crystal; space group; system; functional; result
AcIr; Pnma, #62; -; r²SCAN; "density ρ 13.19 g/cm3; decomposition energy ΔEd (compound minus competing phases) 40 meV/atom; cohesive energy Ec 5.94 eV atom⁻¹; density of states at the Fermi level 0.32 per eV per atom"
Sr6Y2NiPt; Amm2, #38; -; r²SCAN; mean atomic volume 41 Å3/atom
NaSr3SbO6; R-3c, #167; element: Sb; a learned potential, harmonic, on a structure that the potential relaxed and DFT didn't; "minimum optical mode frequency at Γ from a machine-learning force field (MLFF, imaginary modes negative) 108 1/cm; ML-potential frequency of the top Gamma-point phonon excluding the LO shift 659 1/cm; minimum phonon frequency over cell-doubling q-points with a machine-learned interatomic potential (negative values denote imaginary frequencies) 76 1/cm; MLIP minimum phonon frequency ω_min (negative if imaginary, otherwise 0) 0 1/cm; maximum phonon frequency (machine-learning potential) 670 1/cm; ⟨ωph⟩ (ML potential) 303 1/cm"
TiVSnC; P-3m1; -; r2SCAN+rVV10, for the best-conducting or the mean polarisation; lowest plasmon resonance energy (max-conductivity or avg. polarization) 16.96 eV
NaNb3S6; P-31m, #162; wavelength: 555, thickness: 200; r2SCAN, from the optical spectrum; conduction-electron plasma energy 3.08 eV
K2LiVO4; C2/m, #12; -; r²SCAN; "density ρ 2.77 g/cm3; decomposition energy ΔEd (compound minus competing phases) -13 meV/atom; cohesive energy Ec 4.86 eV atom⁻¹"
potassium sodium hexafluorosilicate; P312, #149; -; HSE; calculated Eg (direct) 9.32 eV
zinc phosphorus trisulfide; C2/m, #12; -; r2SCAN+rVV10 with independent particles and HSE06's gap, at long wavelengths; "independent-particle birefringence Δn in the long-wavelength limit 0.333; long-wavelength refractive index (IPA) 2.49"
Li4Zn3Ge; P-4m2, #115; -; r²SCAN; formation enthalpy -0.3 eV atom⁻¹
Cu3In3Se4Br4; P-4, #81; -; r²SCAN; "density ρ 5.00 g/cm3; decomposition energy ΔEd (compound minus competing phases) 25 meV/atom; cohesive energy Ec 3.10 eV atom⁻¹"
Sr3Ru(CN)4; P1, #1; -; r2SCAN+rVV10; static εr 16
NaTl2BiF6; Fm-3m, #225; -; r²SCAN; "high-frequency dielectric constant ε∞ 2.95; lowest zone-center optical phonon frequency -82 1/cm; highest zone-centre vibrational frequency including the LO shift 480 1/cm"
CsHgSiTe3; C2/m, #12; -; r2SCAN+rVV10; total magnetic moment per atom 0.0 μB per atom
HfReTc; Imma, #74; compare: mixture; BEEF-vdW; "energy of formation ΔEf at the BEEF-vdW level -0.328 eV atom⁻¹; formation energy uncertainty from the BEEF-vdW ensemble 0.027 eV atom⁻¹; ensemble uncertainty of the reaction energy for formation from the competing phases 6 meV/atom; share of ensemble functionals that energetically favor it over the mixture of competing phases 0.0 %"
Li2MgAl; F-43m; -; r²SCAN; mean atomic volume 18 Å3/atom
LiMgIn2; I4/mmm, #139; -; r²SCAN; "width of the hyperbolic energy window 0.00 eV; metric chroma (C*) 3; CIELAB L* 87; a* (redness/greenness) 3; b* value 1; lowest of the three principal plasma energies 7.78 eV"